## F₇MnV in No. 12
r2SCAN+U results
remark: not an altermagnet
spin polarisation of a current along its best direction: 0.00 %
largest altermagnetic splitting: 0.00 eV
mean altermagnetic splitting: 0.000 eV

## B₂Co₅Nb₃ in No. 127
r2SCAN meta-GGA results
spin polarisation of a current along its best direction: 0.00 %
largest altermagnetic splitting: 0.00 eV
mean altermagnetic splitting: 0.000 eV
lead of the best altermagnetic order over the best other: -57.1 meV per magnetic atom

## AsCuFeO₅ in No. 62
r2SCAN meta-GGA results
remark: not an altermagnet
spin polarisation of a current along its best direction: 0.00 %
largest altermagnetic splitting: 0.00 eV
mean altermagnetic splitting: 0.000 eV

## O₄RuTi in No. 14
r2SCAN+U results
remark: not an altermagnet
spin polarisation of a current along its best direction: 0.00 %
largest altermagnetic splitting: 0.00 eV
mean altermagnetic splitting: 0.000 eV